Computed values

Crystal & Space group & Case & Method & Remark & Result \\
\hline
Mo5Si3 & I4/mcm & V_MoV_Si & DFT-PBEsol & the same calculation in r2SCAN missed its lab check on diffusion in compounds; a lower path may exist & migration barrier in the basal plane 2.82 eV; activation enthalpy of diffusion perpendicular to c, ΔHf + ΔHm, at stoichiometry and 300 °C 5.65 eV; activation energy for basal migration, measured from the lowest-lying metastable configuration on the path 1.77 eV; migration energy along the c axis 1.95 eV; activation energy for diffusion along c (formation + migration), stoichiometric crystal at 300 °C 4.79 eV \\
subsurface interstitial C under the Al/Ni-terminated NiAl(110) surface & - & 1.4 C atoms/nm², most stable site 2.15 to 4.3 Å deep & rev-vdW-DF2 & a whole plane shifted sideways, so it may depend on the slab's size & lowest of the three vibrational frequencies of C (host atoms fixed) 497 cm^-1; wavenumber ν̃ of the second highest of three localised carbon vibrations in a static lattice 559 cm^-1; ν_max(C) (highest of 3 modes, fixed host) 803 cm^-1 \\
clean Mo(110) & - & diethylzinc adsorbed on a full inhibitor layer of aniline (bound by aniline → C6H6N* + ½ H2; 2.6 per nm²), less one molecule per cell,, 1.54 nm² cell & transition-state theory on r²SCAN+rVV10 & not checked against measurements; with estimated vibrations & Arrhenius desorption activation energy of the intact molecule at 250 °C 1.96 eV; lg(A/s⁻¹) for desorption of the undissociated molecule, T = 250 °C 17.8; log10(k_des/s⁻¹) for molecular desorption at 150 °C -5.5; log10(k_des/s⁻¹) for molecular desorption at 250 °C -1.1; log10(k_des/s⁻¹) for molecular desorption at 350 °C 1.9 \\
amorphous HfO2 with 6.7 OH per nm² & - & reaction [C4H10O3P]H* + Hf(OtBu)4 → [C4H10O3P]Hf(OtBu)3* + tBuOH (Hf(OtBu)4 = tetrakis(tert-butoxo)hafnium) at a full inhibitor layer of butylphosphonic acid (bound by BuPO3H2 + OH* → PC4H10O3* + H2O; 3.3 per nm²), 1.19 nm² cell & HSE06-D3(BJ)//r²SCAN+rVV10 & not checked against measurements; crowded by its periodic images; one patch of a glass that a learned potential made & activation barrier from the adsorbed state 1.37 eV \\
a shorted capacitor of wurtzite AlN (0001) between NiO2-ended LaNiO3(001) electrodes & - & 8 cation planes thick, cubic perovskite LaNiO3 strained to fit the film, single domain & r²SCAN+rVV10 & the same calculation in HSE06 missed its lab check; an electrode reconstructed; an interface reacted; sensitive to spin & electron Schottky barrier height with polarization pointing away from the interface 3.28 eV; EC − EF at the interface that the polarisation points towards 3.41 eV; EF − EV at the interface that the polarisation points away from 1.65 eV; p-type Schottky barrier with polarisation pointing towards the interface 1.52 eV \\
amorphous In-Ga-Zn-O (In:Ga:Zn = 1:1:4) & - & Zn atom (neighbours O at 1.93, 1.98 and 2.02 Å; nearest metal Zn at 2.93 Å; 1.89 Å from the defect) with the most spin in its sphere at an O vacancy (charge +1; the missing O was bonded to 4 Zn; nearest metals Zn at 1.9 Å, Zn at 1.9 Å, Zn at 2.7 Å, Zn at 2.7 Å and Zn at 3.4 Å) & HSE06 on r²SCAN geometries & not checked against measurements; a learned potential made the glass; it may ionize in a larger cell; the isotropic part lacks core polarization; this form is never the stable one in HSE06 & isotropic HFCC of ⁶⁷Zn 386 MHz; principal ⁶⁷Zn HFCC (smallest in magnitude) 375 MHz; zinc-67 principal hyperfine parameter A of intermediate magnitude 376 MHz; ⁶⁷Zn HFC tensor principal value of greatest magnitude 408 MHz \\
HI on unpassivated, bare Rh(111) & - & coverage 1.01 per nm², reacted: split into I (on Rh) and H (on Rh), 1 I-H bond opened & vdW-DF2 & the same calculation in r2SCAN+rVV10 missed its lab check; other products may be lower & adsorption energy with surface reaction, referenced to the gas-phase molecule (exothermic negative) -1.99 eV \\
H-covered AlN(0001) with a 2×2 N-adatom reconstruction & - & reaction SiH4(g) + H* → SiH3* + H2(g) (exchange with a surface group; the molecule's H atom bonds to the surface group's H atom, and the rest of the molecule stays on the surface) at a surface N adatom, 1.00 nm² cell & ωB97M-V//r²SCAN+rVV10 & not checked against measurements; the product isn't quite the equation's & reaction energy from separated reactants to adsorbed products, before desorption 2.31 eV \\
2H-MoSe2 & P63/mmc & B on Se's site & r²SCAN+rVV10 & - & QTAIM charge of the B atom with the defect in the 0 charge state -0.38 e; QTAIM charge of the B atom with the defect in the -1 charge state -0.40 e \\
InGaZnO4 (amorphous) & - & O atom (bonded to 1 In, 1 Ga and 2 Zn at 1.83 to 2.23 Å), defect-free, quenched sample 8 & r²SCAN with semicore states & such values missed their lab check; a learned potential made the glass & C_Q(¹⁷O) 3.13 MHz \\
elementary step Si3H8* + * → SiH3SiH2* + SiH3* on tetragonal MoSi2(112) with Si termination & - & - & RPBE//rev-vdW-DF2 & the reactant is unbound in this method, so this means little & energy barrier for the surface reaction from the adsorbed initial state 0.76 eV \\
amorphous In-Ga-Zn-O (In:Ga:Zn = 3:1:2) & - & O atom (bonded to 1 In, 1 Ga and 1 Zn; 2.87 Å from the defect) at an O vacancy holding one H (charge +1; as H on metal; the missing O was bonded to 1 In and 3 Zn; nearest metals Zn at 2.0 Å, In at 2.1 Å, Zn at 2.4 Å, Zn at 2.5 Å and Zn at 3.4 Å) & LAK on r²SCAN geometries & such values missed their lab check; a learned potential made the glass & C_Q(¹⁷O) 4.97 MHz \\
gas-phase ion-pair formation e⁻ + Ru(CO)4(OH2) → Ru(CO)3(OH2)⁻ (as loosely held pieces) + CO⁺ + e⁻ & - & - & r²SCAN-D4//ωB97X-D3(BJ) & not checked against measurements & thermochemical threshold at 0 K 13.69 eV \\
ScRhSi2 & Pnma & r2SCAN structure, axes b < a < c & PBEsol + Boltzmann transport with a constant relaxation time & the same calculation in r2SCAN missed its lab check on Hall coefficients for a constant mean free path; may not be converged; so anisotropic that a polycrystal's value can lie far from the mean & ordinary RH (B ∥ a, B → 0, 295 K) -1.22 ×10⁻¹⁰ m³/C; ordinary low-field Hall coefficient RH for B ∥ b at 295 K (negative for electrons) -1.55 ×10⁻¹⁰ m³/C; ordinary weak-field Hall coefficient at 295 K with the field along the c axis (negative for electron-like carriers) 13.6 ×10⁻¹⁰ m³/C; low-field ordinary Hall constant at 295 K, averaged over field directions (positive if hole-like) 3.59 ×10⁻¹⁰ m³/C \\
clean C54-TiSi2(001) surface & - & reaction [C4H9O3P]H* + Hf(NMe2)4 → [C4H9O3P]Hf(NMe2)3* + HNMe2 (Hf(NMe2)4 = tetrakis(dimethylamido)hafnium) at a full inhibitor layer of butylphosphonic acid (bound by BuPO3H2 → PC4H10O3* + H*; 3.8 per nm²), less one molecule per cell,, 1.57 nm² cell, gas at 10 Pa & transition-state theory on optB88-vdW//r²SCAN+rVV10 & not checked against measurements; a chelated product may be lower; from a constrained structure, not a true saddle; the slab has a lower form; the true top may be higher; with estimated vibrations & common logarithm of the net per-site reaction rate in s⁻¹ at 150 °C, competition from other reactions ignored 1.7; common logarithm of the net per-site reaction rate in s⁻¹ at 250 °C, competition from other reactions ignored 0.0; common logarithm of the net per-site reaction rate in s⁻¹ at 350 °C, competition from other reactions ignored -1.1 \\
gas-phase MoOCl(NH2) fragmentation yielding MoOCl and NH2 & - & - & ωB97M-V//ωB97X-D3(BJ) & not checked against measurements; a ground state's spin is unsure & BDE(0 K) 3.73 eV \\
gas-phase dissociative ionization e⁻ + SiMe2(OH) → SiMe(OH) + CH3⁺ + 2 e⁻ & - & - & B2GP-PLYP-D3(BJ)//ωB97X-D3(BJ) & not checked against measurements & thermochemical threshold at 0 K 11.99 eV \\
clean Si(001)-2×1, strained by −3.0% in its plane & - & reaction SiH2Cl2(g) → SiHCl2* + H* (dissociative adsorption) at the two atoms of one dimer (bare Si and bare Si), 2.22 nm² cell & transition-state theory on HSE06-D3(BJ)//r²SCAN+rVV10 & r2SCAN+rVV10 missed its lab check on barriers & log10(k/s⁻¹) from the adsorbed state at 800 °C 10.4; log10(k/s⁻¹) from the adsorbed state at 1000 °C 10.6 \\
SiO2 on Si(001) & - & Si dangling bond (backed by three Si, a model of the Pb1 centre) near the interface, 0.6 Å into the Si from interface 2, total charge 0, reaction: Si-H + H2O → Si-OH + H2 & DFT-r2SCAN & one path at one site in one model; the products have a lower arrangement; only H's modes are counted; not checked against measurements & ZPE correction to the forward barrier (H) -0.183 eV; ZPE correction to Ea,fwd with D in place of H -0.130 eV; ZPVE correction to the reverse reaction barrier with H -0.054 eV; zero-point correction to the reverse barrier with deuterium -0.038 eV; ΔZPE of reaction for H -0.129 eV; zero-point vibrational energy (ZPVE) correction to the energy of reaction, deuterium case -0.091 eV \\
OH-containing amorphous SiO2 (OH/Si molar ratio 1/6, cell composition Si36O75H6) & - & reaction Si-OH + NH3 → Si-NH2 + H2O of one molecule with one Si-OH bond, at one 1.61 Å bond picked as typical, with the attacked Si bonded to 4 O, and the leaving O to 1 H and 1 Si at an angle of 119° to the bond & rev-vdW-DF2 on r²SCAN+rVV10 geometries & the same calculation in r2SCAN+rVV10 missed its lab check on reaction energies; the glass is a bond-switching model & ΔEr (free gas + empty glass → reacted glass + free gaseous byproduct, < 0 if favorable) 0.41 eV \\
ordered Hf0.5Zr0.5O2 & P-1 & C atom occupying an O lattice site, an ordered alloy, on the 2i site with 1 Hf + 2 Zr + 1 O neighbours at a mean 2.20 Å & DFT-HSE06 & an unsure finite-size correction; the host's gap may be too narrow & trap level Et − Ev (+6/+4) 2.36 eV; trap depth Ec − Et (+6/+4) 3.09 eV \\
SbCl⁻ formation by electron attachment to gas-phase SbOCl with loss of a neutral oxygen atom & - & - & PBE0-D3(BJ)//ωB97X-D3(BJ) & not checked against measurements & thermochemical threshold at 0 K 2.78 eV \\
amorphous In-Ga-Zn-O (In:Ga:Zn = 3:1:1) & - & O atom (bonded to 3 Ga at 1.87 to 1.90 Å), defect-free, quenched sample 3 & r²SCAN with semicore states & such values missed their lab check; a learned potential made the glass & C_Q(¹⁷O) 6.29 MHz \\
aqueous half-reaction [Co(C2H7NO)(H2O)4]³⁺ + e⁻ ⇌ [Co(C2H7NO)(H2O)4]²⁺ & - & ligand, in any protonation state: ethanolamine & PBE0-D3(BJ)/SMD//B3LYP-D4 with no outer waters and a literature proton hydration energy & the same calculation in ωB97M-V/SMD missed its lab check; the method's mean absolute error on like measurements is 0.38 V & standard reduction potential E° versus the standard hydrogen electrode 2.35 V \\